First-principles data

formula	system	method	remark	log10 θeq of the intact molecule at 250 °C, neglecting reactions
non-crystalline SiO2 with 4.1 surface OH groups per square nanometer	(cyclopentadienyl)tris(dimethylamido)hafnium adsorbed on a full inhibitor layer of butyl(dimethylamino)dimethylsilane (bound by SiMe2(nBu)(NMe2) + H* → SiC6H15* + C2H7N; 2.1 per nm²), less one molecule per cell,, 1.45 nm² cell, gas at 10 Pa	transition-state theory on r²SCAN+rVV10	not checked against measurements; one patch of a glass that a learned potential made; the slab has a lower form; with estimated vibrations	-6.0